Calculated properties

Q: What does r²SCAN give for NdB3O6 in C2/c (remark: 4f moments left out)?
A: The net magnetization is 0.00 Bohr magnetons per atom.

Q: What does r²SCAN give for BaTm2O4 in Pnma, no. 62 (remark: 4f moments left out)?
A: The net magnetization is 0.00 Bohr magnetons per atom.

Task: estimate the r²SCAN result for farringtonite tribasic magnesium phosphate.
Answer: net magnetization 0.00 Bohr magnetons per atom

Task: estimate the PBEsol result for CaPtAl4Si2 in P-3m1, no. 164.
Answer: net magnetization 0.00 Bohr magnetons per atom

Q: What does r²SCAN give for Ba4O3Cl2 in P-3m1, no. 164?
A: The net magnetization is 0.00 Bohr magnetons per atom.

Q: What does r²SCAN give for Eu2SeF2 in I4/mmm, no. 139 (remark: the magnetic order is undecided)?
A: The net magnetization is 2.80 Bohr magnetons per atom.

Task: estimate the r2SCAN+rVV10 result for Ti3Au2C2 in R-3m, no. 166.
Answer: net magnetization 0.00 Bohr magnetons per atom

Task: estimate the r²SCAN result for ScNi2Ga in Fm-3m.
Answer: net magnetization 0.00 Bohr magnetons per atom

Task: estimate the PBE result for TaNi2 in I4/mmm, no. 139.
Answer: net magnetization 0.00 Bohr magnetons per atom

Task: estimate the r2SCAN+rVV10 result for potassium tetrahydridozincate (K2ZnH4) in Fddd, no. 70.
Answer: net magnetization 0.00 Bohr magnetons per atom

Task: estimate the PBE result for BaRh in P63/mmc, no. 194.
Answer: net magnetization 0.00 Bohr magnetons per atom

Q: What does HSE06+D3 give for ThBeAsN in R-3m, no. 166?
A: The net magnetization is 0.00 Bohr magnetons per atom.

Q: What does PBEsol give for Pb3ZnTiGe4O14 in C2, no. 5?
A: The net magnetization is 0.00 Bohr magnetons per atom.

Task: estimate the HSE06 result for oldhamite (calcium sulphide).
Answer: net magnetization 0.00 Bohr magnetons per atom

Q: What does r²SCAN give for Ba2Y2Cu13 in R-3m, no. 166?
A: The net magnetization is 0.00 Bohr magnetons per atom.

Q: What does r²SCAN give for ErAl2 in P6/mmm (remark: 4f moments left out)?
A: The net magnetization is 0.00 Bohr magnetons per atom.
When ErAl2 (C15, Fd-3m) is measured, the saturation moment per atom is 2.37 μB.

Task: estimate the r²SCAN result for AlB2-type ThAl2.
Answer: net magnetization 0.00 Bohr magnetons per atom

Q: What does r2SCAN+rVV10 give for Ag2ZnSiO4 in I-4, no. 82?
A: The net magnetization is 0.00 Bohr magnetons per atom.

Task: estimate the r²SCAN result for KAl2SbO6 in C2/m, no. 12.
Answer: net magnetization 0.00 Bohr magnetons per atom

Task: estimate the PBE result for La4Cu2S3 in P-3m1, no. 164.
Answer: net magnetization 0.00 Bohr magnetons per atom

Q: What does r²SCAN give for GaAl2B3 in P-3m1, no. 164?
A: The net magnetization is 0.00 Bohr magnetons per atom.

Q: What does PBEsol give for PrNiGe in P4/nmm, no. 129 (remark: 4f moments left out)?
A: The net magnetization is 0.00 Bohr magnetons per atom.

Q: What does r2SCAN+rVV10 give for barium thorium oxide (BaThO3) in Pnma, no. 62?
A: The net magnetization is 0.00 Bohr magnetons per atom.

Task: estimate the r²SCAN result for KBF4 in P21/m.
Answer: net magnetization 0.00 Bohr magnetons per atom